Calculated properties

r2SCAN+rVV10 run on amorphous TeO2 network, reaction Te-O + H2O → Te-OH + H-O of one molecule with one Te-O bond, one 2.13 Å bond taken as typical, in a 132° Te–O–Te linkage with 4 O on the attacked Te and 2 Te on the leaving-group O, on reaching the transition state (remark: a learned potential made the glass) finished: partial-Hessian imaginary frequency (remaining host atoms fixed) = 520 cm⁻¹, Te(attacked)–O(leaving) distance = 2.75 Å, Te···O separation of the attacked centre and the guest molecule's O = 2.11 Å, interatomic distance between the reacting molecule's O and the migrating H = 1.24 Å, distance between the leaving O and the transferred H = 1.19 Å
HSE06 on r2SCAN geometries run on amorphous 1:1:4 indium-gallium-zinc oxide, H atom (of a hydroxyl; nearest O at 0.987 and 1.90 Å; its O has Ga at 1.92 Å (which has 4 O), Zn at 2.11 Å (5 O), Zn at 2.19 Å (4 O)) at interstitial H (charge -1; as a hydroxyl; nearest metals Ga at 2.5 Å, Zn at 2.6 Å, Zn at 2.6 Å, Zn at 2.9 Å and Ga at 2.9 Å) (remark: such values missed their lab check, which had only other elements; a learned potential made the glass; it may ionize in a larger cell; metals trap two of the electrons, and in HSE06 such forms are almost never as stable as charge +1) finished: electric quadrupole coupling constant C_Q of the ²H nucleus = 0.230 MHz, asymmetry parameter η of the electric field gradient tensor = 0.04
HSE06 ΔSCF on r2SCAN+rVV10 geometries run on (101) surface of α-cristobalite SiO2 bearing 2.4 trimethylsiloxy and 2.4 OH groups per square nanometer, O atom (in a molecule with no bond to the surface; bonded to C; accepting an H bond from O) of intact adsorbed butanal, 0.61 nm⁻² coverage (remark: not checked against measurements; one of several forms of this termination; at best metastable, as a reacted form is lower; less sure, as electrons probably drifted into a level that the hole pulls down) finished: core-level O 1s binding-energy shift (relative to O bonded to C in gaseous butanal) = -0.72 eV
r2SCAN with half a core hole run on amorphous Ga-Zn oxide (Ga:Zn = 1:1), O atom (neighbours Ga at 1.81 Å (which has 4 O), Zn at 1.91 Å (4 O), Zn at 1.96 Å (4 O); 2.28 Å from the defect) at an O vacancy (charge +2; the missing O was bonded to 2 Ga and 1 Zn; nearest metals Ga at 2.0 Å, Ga at 2.1 Å, Zn at 2.1 Å, Ga at 2.2 Å and Ga at 3.2 Å) (remark: such values missed their lab check; a learned potential made the glass; includes a lasting rearrangement of the glass) finished: O K-edge XANES onset shift (same atom, with defect minus without) = -0.99 eV, O K-edge XAS centroid shift vs. the same atom in the defect-free structure = 0.05 eV